Task: estimate the TPSS result for a neutral Sr vacancy in strontium hydride (Fm-3m, No. 225) (supercell of 24 atoms).
Answer: calculated widest gap in the density of states around EF 1.784 eV and calculated energy gap between occupied and unoccupied states 0.000 eV

Task: estimate the HSE06@PBE result for the (11-20) face of InGaAlAs3 (P3m1, No. 156) (t_film = 8.2 Å).
Answer: calculated minimum direct band gap 1.900 eV

Task: estimate the AM05 result for the (11-20) face of In2GaSb3 (P3m1, No. 156) (t_film = 6.8 Å).
Answer: conduction band minimum below the vacuum level 4.21 eV

Task: estimate the LDA result for a neutral Cl vacancy (1-fold site) in hafnium tetrachloride (P-1, No. 2) (30-atom cell, Cl-rich growth conditions) (remark: doubtful: it includes the strain energy of another functional's geometry).
Answer: formation energy E_f 4.19 eV

Task: estimate the PBEsol result for the (11-20) face of MnNbAs2 (P-3m1, No. 164) (t_film = 6.8 Å).
Answer: nearest-neighbor distance averaged over all atoms 2.480 Å, slab thickness between the outermost nuclei 5.702 Å and shortest interatomic distance 2.442 Å

Task: estimate the PBE result for the (100) face of LuTiO3Cl (C2/m, No. 12) (t_film = 4.8 Å).
Answer: ionization potential (IP) 6.74 eV

Q: What does PBE give for the (100) surface of Pt2GeSi (Pmn21) (3.7 Å film)?
A: The density of states within about 0.2 eV of the Fermi energy is 0.483 states/eV per atom.

Task: estimate the PBEsol result for the (10-10) face of MgCdZnTe3 (P63mc, No. 186) (t_film = 11.6 Å).
Answer: ionization potential (IP) 5.32 eV